Al2MgBa2As4 (C2/m, no. 12) / HSE06 hybrid DFT / computed minimum direct energy gap 1.15 eV / computed energy gap including spin-orbit interaction 0.84 eV
In2ZnTe3Se (P1, no. 1) / r2SCAN+rVV10 / compression modulus 33 GPa
GaRuNbMg (F-43m, no. 216) / r2SCAN meta-GGA / nearest-neighbour bond length d(Mg–Ga) 2.71 angstrom / nearest-neighbour bond length d(Mg–Nb) 2.71 angstrom / nearest-neighbour bond length d(Nb–Ru) 2.71 angstrom
ordered Ba3Sb0.5P1.5 (P2_1/m, no. 11) / r2SCAN+rVV10 / nearest-neighbour bond length d(Ba–P) 3.12 angstrom / nearest-neighbour bond length d(Ba–Sb) 3.56 angstrom